Computed values

Q: What does optB88-vdW//r²SCAN+rVV10 give for bis(cyclopentadienyl)cobalt adsorbed on a full inhibitor layer of aniline (bound by aniline → C6H6N* + ½ H2; 1.9 per nm²) on pristine Ru(0001) (cell footprint 1.57 nm²) (remark: not checked against measurements)?
A: The E_ads of the molecule (negative = bound) is -1.13 eV.

Task: estimate the transition-state theory on optB88-vdW//r²SCAN+rVV10 result for (cyclopentadienyl)tris(dimethylamido)hafnium adsorbed on (-111) facet of monoclinic HfO2 bearing 2.3 terminal and 2.3 bridging hydroxyl (OH) groups per square nanometer (cell footprint 1.31 nm²) (remark: not checked against measurements).
Answer: Arrhenius activation energy Ea,des for desorption of the intact molecule, T = 250 °C 1.23 eV, lg(k_des/s⁻¹), molecular desorption, T = 150 °C 7.4, lg(k_des/s⁻¹), molecular desorption, T = 250 °C 10.2 and lg(k_des/s⁻¹), molecular desorption, T = 350 °C 12.1

Q: What does optB88-vdW//r²SCAN+rVV10 give for the reaction MoO2Cl2 → MoOCl2* + O* at a full inhibitor layer of butylphosphonic acid (bound by BuPO3H2 → PC4H10O3* + ½ H2; 5.4 per nm²) on pristine Co(0001) (cell footprint 1.47 nm²) (remark: not checked against measurements; a higher saddle may lie on the way; an unconfirmed saddle; the inhibitors move aside, over an unknown barrier; the top may be a constrained point on the way into the layer)?
A: The energy of the transition state with respect to the separated reactants is 3.94 eV, the ΔE‡ (from the adsorbed state) is 4.44 eV and the transition-state destabilization by the inhibitor (positive if raised), inhibited minus uninhibited surface at their respective best sites is 5.45 eV.

Task: estimate the transition-state theory on rev-vdW-DF2//r²SCAN+rVV10 result for the reaction O-[C3H9Si]* + Mn(iPr-amd)2 → O-Mn(iPr-amd)* + [C3H9Si]iPr-amd (Mn(iPr-amd)2 = bis(N,N'-diisopropylacetamidinato)manganese) at a full inhibitor layer of (dimethylamino)trimethylsilane (bound by SiMe3(NMe2) + H* → SiC3H9* + C2H7N; 2.8 per nm²) on amorphous SiO2 with 4.1 OH/nm² (cell footprint 1.45 nm², gas pressure set to 10 Pa) (remark: not checked against measurements; a higher saddle may lie on the way; an unconfirmed saddle; one patch of a glass that a learned potential made; the slab has a lower form; with estimated vibrations).
Answer: log10(r_net / s⁻¹) per site at 150 °C, competing reactions neglected -42.6, log10(r_net / s⁻¹) per site at 250 °C, competing reactions neglected -35.8 and log10(r_net / s⁻¹) per site at 350 °C, competing reactions neglected -31.1

Q: What does transition-state theory on r²SCAN+rVV10 give for the reaction Si-H* + MoCl5 → Si-MoCl4* + HCl on Si(100)-(2×1) with one Si–OH and one Si–H per dimer and all Si–OH sites along the same edge of the row (cell footprint 1.18 nm², gas pressure set to 10 Pa) (remark: this method missed its lab check on sticking probabilities; a lower path may exist; a lower, reacted state exists; includes a surface proton's move; with estimated vibrations)?
A: The log10(r_net / s⁻¹) per site at 150 °C, competing reactions neglected is -2.0, the log10(r_net / s⁻¹) per site at 250 °C, competing reactions neglected is 1.1, the log10(r_net / s⁻¹) per site at 350 °C, competing reactions neglected is 1.5 and the log10(r_net / s⁻¹) per site at 450 °C, competing reactions neglected is 1.3.

Task: estimate the r²SCAN+rVV10 result for the reaction TaCl5 → TaCl4* + Cl* at a full inhibitor layer of aniline (bound by aniline → C6H6N* + ½ H2; 2.7 per nm²), less one molecule per cell, on pristine W(110) (cell footprint 1.48 nm²).
Answer: Ta–Cl distance between the reacting atoms in the transition state 2.72 Å, Ta–W distance between the reacting atoms in the transition state 3.17 Å and Cl–W distance between the reacting atoms in the transition state 2.43 Å

Q: What does r²SCAN+rVV10 give for (cyclopentadienyl)tris(dimethylamido)hafnium adsorbed on a full inhibitor layer of thiophene (bound by thiophene → C4H3S* + ½ H2; 4.7 per nm²) on pristine Cu(111) (cell footprint 1.48 nm²) (remark: not checked against measurements)?
A: The E_ads of the molecule (negative = bound) is -0.70 eV.

Task: estimate the optB88-vdW//r²SCAN+rVV10 result for the reaction Ru(EtCp)2 → C14H17Ru* + H* (by C-H scission, with the H going to the surface's N; Ru(EtCp)2 = bis(ethylcyclopentadienyl)ruthenium) on bare tetragonal W2N(001), β-Mo2N-type (cell footprint 1.46 nm²) (remark: not checked against measurements; its electronic state is in doubt; the slab has a lower form).
Answer: E(adsorbed products) − E(separated reactants) -2.52 eV

Q: What does transition-state theory on rev-vdW-DF2//r²SCAN+rVV10 give for the reaction C7H5O2* → C7H5O* + O* at a full inhibitor layer of benzoic acid (bound by PhCOOH → C7H5O2* + ½ H2; 5.6 per nm²) on clean (100) surface of TiN (cell footprint 1.78 nm²) (remark: r2SCAN+rVV10 missed its lab check on layers' densities and losses; the products may lie far above their lowest places; with estimated vibrations)?
A: The log10 kr (reverse reaction, kr in s⁻¹) at 250 °C is 10.0.

Task: estimate the ωB97M-V//r²SCAN+rVV10 result for the reaction Ru(acac)2(CO)2 → RuC12H14O6* (in which the surface's Si-N bond parts; Ru(acac)2(CO)2 = bis(acetylacetonato)dicarbonylruthenium) on amorphous Si3N4 film surface with NH2 and NH site densities of 4.3 and 4.3 nm⁻², respectively (cell footprint 2.33 nm²) (remark: r2SCAN+rVV10 missed its lab check on barriers; its edge-sharing tetrahedra may be unusually reactive; one patch of a glass that a learned potential made; the slab has a lower form).
Answer: ΔE‡ (from the adsorbed state) 1.38 eV and energy of the transition state with respect to the separated reactants 0.20 eV

Task: estimate the transition-state theory on HSE06-D3(BJ)//r²SCAN+rVV10 result for the reaction MoOCl3* + H2 → MoHOCl2* + HCl on native W oxide modelled as amorphous WO3 at an OH density of 4.1 nm⁻², after the reaction O-H* + MoOCl4 → O-MoOCl3* + HCl (cell footprint 1.46 nm², gas pressure set to 10 Pa) (remark: not checked against measurements; one patch of a glass that a learned potential made; the precursor's own reaction is doubtful; the reference surface relaxed to a lower form).
Answer: Arrhenius activation energy of the surface reaction starting from the adsorbed state at 250 °C 1.29 eV, log10 of the surface reaction rate constant relative to the adsorbed state, k in s⁻¹, T = 250 °C -2.1, log10 kr (reverse reaction, kr in s⁻¹) at 250 °C 5.2, Ea,des of the gaseous product at 250 °C (Arrhenius) 0.26 eV, log10(k_des/s⁻¹) of the gaseous product at 250 °C 11.9 and log10 of the fraction of impinging molecules that react at 250 °C -14.7

Task: estimate the transition-state theory on HSE06-D3(BJ)//r²SCAN+rVV10 result for the reaction O-[C3H9Si]* + MoO2Cl2 → O-MoO2Cl* + [C3H9Si]Cl at a full inhibitor layer of (dimethylamino)trimethylsilane (bound by SiMe3(NMe2) + H* → SiC3H9* + C2H7N; 2.3 per nm²) on hydroxylated rutile SnO2(110) surface, terminal OH density 4.7 nm⁻² and bridging OH density 4.7 nm⁻² (cell footprint 1.29 nm², gas pressure set to 10 Pa) (remark: not checked against measurements; an unconfirmed saddle; sensitive to the slab's thickness; with estimated vibrations).
Answer: log10(r_net / s⁻¹) per site at 250 °C, competing reactions neglected -18.1, log10(r_net / s⁻¹) per site at 400 °C, competing reactions neglected -14.1 and log10(r_net / s⁻¹) per site at 550 °C, competing reactions neglected -11.5